{"compound": "HfSi₃Ti₂", "space_group": "Cmmm", "system": "at p = 8 GPa", "method": "PBEsol", "a [Å]": 3.650, "b [Å]": 4.180, "c-axis length [Å]": 11.26, "ρ_calc [g/cm^3]": 6.930, "average distance from each atom to its closest neighbor [Å]": 2.594, "shortest Ti nearest-neighbour distance [Å]": 2.570}
{"compound": "MgS₃Ti", "space_group": "P1", "method": "LDA", "calculated band gap [eV]": 0.17}
{"compound": "FeMnNi₃Pt₃", "space_group": "P4mm", "method": "rSCAN", "remark": "doubtful: it includes the strain energy of another functional's geometry", "formation enthalpy [eV atom⁻¹]": -0.28}
{"compound": "In₆N₅P", "space_group": "Cm", "method": "PET-MAD-S 1.6 (machine-learned potential)", "cell volume per atom [Å³ per atom]": 17.0}
{"compound": "cubic AlCs₃F₆", "system": "uniaxial [110] strain of -1%", "method": "r2SCAN", "energy relative to the unstrained structure [meV atom⁻¹]": 0.138, "uniaxial stress (tension positive) [GPa]": -0.222}
{"compound": "Mo₂Ni", "space_group": "P3̄m1", "system": "in the Ru₂Ni lattice", "method": "WC", "DOS within ~0.2 eV of E_F [states/eV per atom]": 0.953, "average electron speed at the Fermi level [10⁵ m/s]": 3.960}
{"compound": "KLiHI", "space_group": "P4mm", "system": "+3% biaxial strain in the (100) plane", "method": "PBE+D3(BJ)", "energy relative to the unstrained structure [meV atom⁻¹]": 6.904, "mean biaxial stress (tension positive) [GPa]": 1.312}
{"compound": "AlTaO4", "space_group": "Pbcn", "method": "HSE06", "calculated lowest direct band-gap energy E_dir [eV]": 5.036}
{"compound": "Ge₂N₄Si", "space_group": "R3m", "method": "HSE06", "calculated lowest direct band-gap energy E_dir [eV]": 3.245}
{"compound": "CNb₂", "space_group": "P3̄m1", "system": "under biaxial strain of +1% in the (0001) plane, other dimensions fixed", "method": "WC", "DOS within ~0.2 eV of E_F [states/eV per atom]": 0.496}
{"compound": "C₄NiSc₃", "space_group": "Immm", "method": "PW91", "remark": "doubtful: it includes the strain energy of another functional's geometry", "formation enthalpy [eV atom⁻¹]": -0.53}
{"compound": "AlB3N3P", "space_group": "Imm2", "method": "LDA", "calculated lowest direct band-gap energy E_dir [eV]": 2.066}
{"compound": "CuH₁₂N₂O₆Pb", "space_group": "P1̄", "method": "r²SCAN+D3(BJ)", "formation enthalpy [eV atom⁻¹]": -0.80}
{"compound": "AgBi₂", "space_group": "R3̄m", "method": "PBE", "remark": "doubtful", "average electron speed at the Fermi level [10⁵ m/s]": 10.65}
{"compound": "Hf₃O₈Sn", "space_group": "P3m1", "system": "under biaxial strain of +1.5% in the (0001) plane, other dimensions fixed", "method": "LDA", "reciprocal of the direction-averaged inverse hole effective mass [m0]": 1.701, "energy relative to the unstrained structure [meV atom⁻¹]": 7.236, "mean biaxial stress (tension positive) [GPa]": 2.791}
{"compound": "ordered W₃Ga₀.₅Al₀.₅", "space_group": "Pm3̄", "system": "under uniaxial strain of +2.4% in the [110] direction, other dimensions fixed", "method": "PBEsol", "DOS within ~0.2 eV of E_F [states/eV per atom]": 0.408, "energy relative to the unstrained structure [meV atom⁻¹]": 11.69, "uniaxial stress (tension positive) [GPa]": 10.15}